{"formula": "cubic Y2O3", "sg": "Ia-3", "case": "F on O's site next to Hf on Y's site, charge -2, spin 1, on the Y site with 6 O at a mean 2.28 Å, about C1 symmetry, nucleus: Y with 5 O at 2.26 to 2.34 Å and 1 F at 2.32 Å, 3.69 Å from the atom with the most spin", "xc": "r2SCAN on HSE06 geometries", "remark": "hardly checked against measurements for such a metal; the orbital term is left out, and may be large; the isotropic part lacks core polarization", "isotropic ⁸⁹Y hyperfine coupling a [MHz]": -12.3, "axial ⁸⁹Y hyperfine coupling b (A∥ = a + 2b) [MHz]": -1.05}